When US4Cl (P-1) is calculated with r²SCAN+rVV10, the calculated smallest direct gap is 0.79 eV and the bandgap calculated with spin–orbit coupling (SOC) is 0.61 eV.

When C6H8Li2O4 (P-1) is calculated with HSE06 hybrid DFT, the calculated smallest direct gap is 6.70 eV and the bandgap calculated with spin–orbit coupling (SOC) is 6.70 eV.

We ran r2SCAN meta-GGA on CaPbCr2O8 (P-3m1) and found that its calculated smallest direct gap is 2.76 eV and its bandgap calculated with spin–orbit coupling (SOC) is 2.44 eV.

When C9H10N2S2 (P-1) is calculated with r²SCAN+rVV10, the calculated smallest direct gap is 2.40 eV.

When Cs2NaAl3F12 (R-3m) is calculated with HSE06 hybrid DFT, the calculated smallest direct gap is 9.48 eV and the bandgap calculated with spin–orbit coupling (SOC) is 9.45 eV.

When KSrTiF6 (Imma) is calculated with HSE06 hybrid DFT, the calculated smallest direct gap is 3.26 eV.

When PuZnPO (R-3m) is calculated with HSE06 hybrid DFT, the calculated smallest direct gap is 1.58 eV.

We ran HSE06 hybrid DFT on Ba4As2S (Fd-3m) and found that its calculated smallest direct gap is 1.50 eV and its bandgap calculated with spin–orbit coupling (SOC) is 1.47 eV.